{"compound": "Ru2Al3", "space_group": "I4/mmm", "system": "free-standing 1.09 nm diameter [110] nanowire, 30 atoms per repeat, as Al18Ru12, 300 K, current along the wire", "method": "RPBE on rescaled r²SCAN geometries", "remark": "not checked against measurements; functionals differ widely on its moments; its moments gain little, and may vanish with more k-points", "ballistic conductance [G₀]": 4.97, "area-normalized ballistic conductance [×10¹⁵ S/m²]": 0.403, "ballistic conductance per area normalized to the bulk value": 0.805, "conductivity normalised by its bulk value at the same constant τ": 0.368}
{"compound": "ScAl", "space_group": "Pm-3m", "system": "free-standing 1.26 nm diameter [111] nanowire, 38 atoms per repeat, as Al19Sc19, 300 K, current along the wire", "method": "DFT-r2SCAN", "remark": "not checked against measurements; partly reconstructed from the ideal cut; magnetic here, unlike the bulk, perhaps spuriously; functionals differ widely on its moments", "ballistic conductance [G₀]": 4.14, "area-normalized ballistic conductance [×10¹⁵ S/m²]": 0.257, "ballistic conductance per area normalized to the bulk value": 0.675, "conductivity normalised by its bulk value at the same constant τ": 0.275, "majority-spin fraction of the ballistic conductance [%]": 60}
{"compound": "iridium monosilicide", "space_group": "Pnma, no. 62", "system": "isolated [100] wire in vacuum, 0.81 nm in diameter,, 20 atoms per repeat, as Ir10Si10, 300 K, current along the wire", "method": "DFT-r2SCAN", "remark": "not checked against measurements; partly reconstructed from the ideal cut; gapped, so only thermal carriers conduct and the value is very unsure", "ballistic conductance [G₀]": 0.596, "area-normalized ballistic conductance [×10¹⁵ S/m²]": 0.0904, "ballistic conductance per area normalized to the bulk value": 0.480, "conductivity normalised by its bulk value at the same constant τ": 0.371}
{"compound": "zirconium disilicide", "space_group": "Cmcm, no. 63", "system": "isolated [001] wire in vacuum, 0.93 nm in diameter,, 15 atoms per repeat, as Zr5Si10, 300 K, current along the wire", "method": "DFT-r2SCAN", "remark": "not checked against measurements; partly reconstructed from the ideal cut; magnetic here, unlike the bulk, perhaps spuriously; very sensitive to the Fermi level", "ballistic conductance for a Fermi level shift of -0.2 eV [G₀]": 3.42, "ballistic conductance for a Fermi level shift of -0.1 eV [G₀]": 3.19, "ballistic conductance for a Fermi level shift of +0.1 eV [G₀]": 2.52, "ballistic conductance for a Fermi level shift of +0.2 eV [G₀]": 4.68}
{"compound": "Al3Zr", "space_group": "I4/mmm", "system": "free-standing 0.62 nm diameter [100] nanowire, D023 structure, 7 atoms per repeat, as Al5Zr2, 300 K, current along the wire", "method": "RPBE on rescaled r²SCAN geometries", "remark": "not checked against measurements", "ballistic conductance for a Fermi level shift of -0.2 eV [G₀]": 4.13, "ballistic conductance for a Fermi level shift of -0.1 eV [G₀]": 4.06, "ballistic conductance for a Fermi level shift of +0.1 eV [G₀]": 3.95, "ballistic conductance for a Fermi level shift of +0.2 eV [G₀]": 3.24}
{"compound": "titanium trialuminide", "space_group": "I4/mmm, no. 139", "system": "isolated [001] wire in vacuum, 0.75 nm in diameter,, D022 structure, 24 atoms per repeat, as Al18Ti6, 300 K, current along the wire", "method": "DFT-r2SCAN", "remark": "not checked against measurements; partly reconstructed from the ideal cut; magnetic here, unlike the bulk, perhaps spuriously; gapped, so only thermal carriers conduct and the value is very unsure", "ballistic conductance [G₀]": 0.162, "area-normalized ballistic conductance [×10¹⁵ S/m²]": 0.0287, "ballistic conductance per area normalized to the bulk value": 0.0573, "conductivity normalised by its bulk value at the same constant τ": 0.0140}
{"compound": "ditantalum silicide", "space_group": "I4/mcm, no. 140", "system": "isolated [001] wire in vacuum, 0.98 nm in diameter,, 24 atoms per repeat, as Ta16Si8, 300 K, current along the wire", "method": "PBEsol on rescaled r²SCAN geometries", "remark": "not checked against measurements; partly reconstructed from the ideal cut; functionals differ widely on its moments; another spin state competes", "ballistic conductance for a Fermi level shift of -0.2 eV [G₀]": 2.65, "ballistic conductance for a Fermi level shift of -0.1 eV [G₀]": 1.77, "ballistic conductance for a Fermi level shift of +0.1 eV [G₀]": 2.70, "ballistic conductance for a Fermi level shift of +0.2 eV [G₀]": 2.54}
{"compound": "NbSi2", "space_group": "P6222", "system": "free-standing 0.58 nm diameter [10-10] nanowire, 15 atoms per repeat, as Nb5Si10, 300 K, current along the wire", "method": "RPBE on rescaled r²SCAN geometries", "remark": "not checked against measurements; partly reconstructed from the ideal cut", "ballistic conductance for a Fermi level shift of -0.2 eV [G₀]": 0.103, "ballistic conductance for a Fermi level shift of -0.1 eV [G₀]": 0.839, "ballistic conductance for a Fermi level shift of +0.1 eV [G₀]": 0.752, "ballistic conductance for a Fermi level shift of +0.2 eV [G₀]": 1.00}
{"compound": "ZrN", "space_group": "Fm-3m", "system": "free-standing 1.03 nm diameter [100] nanowire, 32 atoms per repeat, as Zr16N16, 300 K, current along the wire", "method": "DFT-r2SCAN", "remark": "not checked against measurements", "ballistic conductance for a Fermi level shift of -0.2 eV [G₀]": 8.93, "ballistic conductance for a Fermi level shift of -0.1 eV [G₀]": 9.02, "ballistic conductance for a Fermi level shift of +0.1 eV [G₀]": 10.2, "ballistic conductance for a Fermi level shift of +0.2 eV [G₀]": 11.8}
{"compound": "Mo3Al", "space_group": "Pm-3n", "system": "free-standing 0.64 nm diameter [110] nanowire, 15 atoms per repeat, as Al4Mo11, 300 K, current along the wire", "method": "PBEsol on rescaled r²SCAN geometries", "remark": "not checked against measurements", "ballistic conductance [G₀]": 2.40, "area-normalized ballistic conductance [×10¹⁵ S/m²]": 0.580, "ballistic conductance per area normalized to the bulk value": 1.19, "conductivity normalised by its bulk value at the same constant τ": 0.627}
{"compound": "hafnium mononitride", "space_group": "Fm3̄m, no. 225", "system": "isolated [110] wire in vacuum, 1.05 nm in diameter,, 24 atoms per repeat, as Hf12N12, 300 K, current along the wire", "method": "PBEsol on rescaled r²SCAN geometries", "remark": "not checked against measurements; another spin state competes", "ballistic conductance [G₀]": 4.31, "area-normalized ballistic conductance [×10¹⁵ S/m²]": 0.391, "ballistic conductance per area normalized to the bulk value": 0.334, "conductivity normalised by its bulk value at the same constant τ": 0.158, "majority-spin fraction of the ballistic conductance [%]": 44}
{"compound": "rhenium", "space_group": "P6₃/mmc, no. 194", "system": "isolated [21̄1̄0] wire in vacuum, 0.74 nm in diameter,, 8 atoms per repeat, 300 K, current along the wire", "method": "PBEsol on rescaled r²SCAN geometries", "remark": "not checked against measurements; partly reconstructed from the ideal cut", "ballistic conductance [G₀]": 7.78, "area-normalized ballistic conductance [×10¹⁵ S/m²]": 1.42, "ballistic conductance per area normalized to the bulk value": 1.23, "conductivity normalised by its bulk value at the same constant τ": 1.12}
{"compound": "ditantalum nitride", "space_group": "P3̄m1, no. 164", "system": "isolated [101̄0] wire in vacuum, 0.44 nm in diameter,, 6 atoms per repeat, as Ta4N2, 300 K, current along the wire", "method": "PBEsol + non-self-consistent spin-orbit coupling on rescaled r²SCAN geometries", "remark": "not checked against measurements; functionals differ widely on its moments", "ballistic conductance [G₀]": 4.48, "area-normalized ballistic conductance [×10¹⁵ S/m²]": 2.33, "ballistic conductance per area normalized to the bulk value": 3.53, "conductivity normalised by its bulk value at the same constant τ": 2.95}
{"compound": "ditungsten nitride", "space_group": "I4₁/amd, no. 141", "system": "isolated [100] wire in vacuum, 0.46 nm in diameter,, 6 atoms per repeat, as W4N2, 300 K, current along the wire", "method": "PBEsol + non-self-consistent spin-orbit coupling on rescaled r²SCAN geometries", "remark": "not checked against measurements; run without spin, though it may be magnetic", "ballistic conductance [G₀]": 2.52, "area-normalized ballistic conductance [×10¹⁵ S/m²]": 1.17, "ballistic conductance per area normalized to the bulk value": 1.31, "conductivity normalised by its bulk value at the same constant τ": 1.42}
{"compound": "vanadium disilicide", "space_group": "P6₂22, no. 180", "system": "isolated [21̄1̄0] wire in vacuum, 1.17 nm in diameter,, 39 atoms per repeat, as V13Si26, 300 K, current along the wire", "method": "DFT-r2SCAN", "remark": "not checked against measurements; partly reconstructed from the ideal cut; magnetic here, unlike the bulk, perhaps spuriously", "ballistic conductance [G₀]": 3.91, "area-normalized ballistic conductance [×10¹⁵ S/m²]": 0.282, "ballistic conductance per area normalized to the bulk value": 0.691, "conductivity normalised by its bulk value at the same constant τ": 0.761, "majority-spin fraction of the ballistic conductance [%]": 55}
{"compound": "Ti", "space_group": "P63/mmc", "system": "free-standing 1.03 nm diameter [2-1-10] nanowire, 14 atoms per repeat, 300 K, current along the wire", "method": "PBEsol on rescaled r²SCAN geometries", "remark": "not checked against measurements; a lower magnetic state may have been missed", "ballistic conductance [G₀]": 8.68, "area-normalized ballistic conductance [×10¹⁵ S/m²]": 0.834, "ballistic conductance per area normalized to the bulk value": 1.28, "conductivity normalised by its bulk value at the same constant τ": 0.853, "majority-spin fraction of the ballistic conductance [%]": 57}
{"compound": "Ni₂Al₃", "space_group": "P3̄m1, no. 164", "system": "isolated [0001] wire in vacuum, 0.42 nm in diameter,, 5 atoms per repeat, as Al3Ni2, 300 K, current along the wire", "method": "PBEsol on rescaled r²SCAN geometries", "remark": "not checked against measurements; run without spin, though it may be magnetic", "ballistic conductance for a Fermi level shift of -0.2 eV [G₀]": 1.95, "ballistic conductance for a Fermi level shift of -0.1 eV [G₀]": 2.02, "ballistic conductance for a Fermi level shift of +0.1 eV [G₀]": 2.97, "ballistic conductance for a Fermi level shift of +0.2 eV [G₀]": 2.90}
{"compound": "Pt2Al3", "space_group": "P-3m1", "system": "free-standing 0.49 nm diameter [2-1-10] nanowire, 5 atoms per repeat, as Al3Pt2, 300 K, current along the wire", "method": "RPBE on rescaled r²SCAN geometries", "remark": "not checked against measurements; partly reconstructed from the ideal cut", "ballistic conductance for a Fermi level shift of -0.2 eV [G₀]": 2.93, "ballistic conductance for a Fermi level shift of -0.1 eV [G₀]": 2.99, "ballistic conductance for a Fermi level shift of +0.1 eV [G₀]": 3.00, "ballistic conductance for a Fermi level shift of +0.2 eV [G₀]": 2.97}
{"compound": "molybdenum", "space_group": "Im3̄m, no. 229", "system": "isolated [100] wire in vacuum, 1.95 nm in diameter,, 60 atoms per repeat, 300 K, current along the wire", "method": "RPBE on rescaled r²SCAN geometries", "remark": "not checked against measurements", "ballistic conductance for a Fermi level shift of -0.2 eV [G₀]": 33.8, "ballistic conductance for a Fermi level shift of -0.1 eV [G₀]": 35.1, "ballistic conductance for a Fermi level shift of +0.1 eV [G₀]": 30.4, "ballistic conductance for a Fermi level shift of +0.2 eV [G₀]": 36.2}
{"compound": "palladium monosilicide", "space_group": "Pnma, no. 62", "system": "isolated [100] wire in vacuum, 0.45 nm in diameter,, 6 atoms per repeat, as Pd3Si3, 300 K, current along the wire", "method": "DFT-r2SCAN", "remark": "not checked against measurements; partly reconstructed from the ideal cut", "ballistic conductance for a Fermi level shift of -0.2 eV [G₀]": 0.320, "ballistic conductance for a Fermi level shift of -0.1 eV [G₀]": 0.0096, "ballistic conductance for a Fermi level shift of +0.1 eV [G₀]": 0.0271, "ballistic conductance for a Fermi level shift of +0.2 eV [G₀]": 0.757}
{"compound": "diplatinum silicide", "space_group": "I4/mmm, no. 139", "system": "isolated [100] wire in vacuum, 0.77 nm in diameter,, 12 atoms per repeat, as Pt8Si4, 300 K, current along the wire", "method": "PBEsol on rescaled r²SCAN geometries", "remark": "not checked against measurements; very sensitive to the Fermi level", "ballistic conductance [G₀]": 2.66, "area-normalized ballistic conductance [×10¹⁵ S/m²]": 0.441, "ballistic conductance per area normalized to the bulk value": 0.882, "conductivity normalised by its bulk value at the same constant τ": 0.168}
{"compound": "Cu₃Al", "space_group": "Pmmn, no. 59", "system": "isolated [100] wire in vacuum, 0.94 nm in diameter,, with the a axis shorter than b, 24 atoms per repeat, as Al6Cu18, 300 K, current along the wire", "method": "DFT-r2SCAN", "remark": "not checked against measurements", "ballistic conductance for a Fermi level shift of -0.2 eV [G₀]": 6.88, "ballistic conductance for a Fermi level shift of -0.1 eV [G₀]": 8.71, "ballistic conductance for a Fermi level shift of +0.1 eV [G₀]": 8.04, "ballistic conductance for a Fermi level shift of +0.2 eV [G₀]": 7.70}
{"compound": "PtAl2", "space_group": "Fm-3m", "system": "free-standing 0.94 nm diameter [100] nanowire, 24 atoms per repeat, as Al16Pt8, 300 K, current along the wire", "method": "PBEsol on rescaled r²SCAN geometries", "remark": "not checked against measurements", "ballistic conductance [G₀]": 5.37, "area-normalized ballistic conductance [×10¹⁵ S/m²]": 0.599, "ballistic conductance per area normalized to the bulk value": 0.649, "conductivity normalised by its bulk value at the same constant τ": 0.419}
{"compound": "Cu₂Al₃", "space_group": "P3̄m1, no. 164", "system": "isolated [0001] wire in vacuum, 0.43 nm in diameter,, 5 atoms per repeat, as Al3Cu2, 300 K, current along the wire", "method": "RPBE on rescaled r²SCAN geometries", "remark": "not checked against measurements", "ballistic conductance [G₀]": 1.97, "area-normalized ballistic conductance [×10¹⁵ S/m²]": 1.01, "ballistic conductance per area normalized to the bulk value": 1.64, "conductivity normalised by its bulk value at the same constant τ": 0.866}